a (11-20)-oriented Al<sub>2</sub>C<sub>2</sub>TiW<sub>3</sub> surface in P3m1, trigonal (film thickness 7.5 Å) was studied in DFT (PBEsol), where its surface energy γ equals 2.8 J m⁻². Within PBE+D3, a (10-10)-oriented Al<sub>2</sub>Zn surface in P-3m1, trigonal (film thickness 14.5 Å) (remark: doubtful: it includes the strain energy of another functional's geometry) is found to have a surface energy γ of 1.2 J m⁻². a (010)-oriented ScSi<sub>2</sub>V surface in Pmc2<sub>1</sub>, orthorhombic (film thickness 10.1 Å) was studied in DFT (PBEsol), where its surface energy γ equals 2.0 J m⁻². Within PET-OMAD-S (machine-learned potential), a (110)-oriented zinc-blende cadmium monosulfide surface (film thickness 12.5 Å) is found to have a surface energy γ of 0.4 J m⁻². a (110)-oriented LaOS surface in Cmce, orthorhombic (film thickness 5.4 Å) was studied in SevenNet-0 (machine-learned potential), where its surface energy γ equals 0.7 J m⁻². Within DFT (PBEsol), a (010)-oriented CMoNTi<sub>3</sub> surface in Imm2, orthorhombic (film thickness 4.2 Å) is found to have a surface energy γ of 2.1 J m⁻². Within PBE+D3(BJ), a (11-20)-oriented AlGaNP surface in R3m, rhombohedral (film thickness 7.1 Å) (remark: doubtful: it includes the strain energy of another functional's geometry) is found to have a surface energy γ of 0.8 J m⁻². a (11-20)-oriented BrClK<sub>2</sub> surface in R-3m, rhombohedral (film thickness 9.2 Å) was studied in CHGNet 0.3.0+D3(BJ) (machine-learned potential), where its surface energy γ equals 0.3 J m⁻².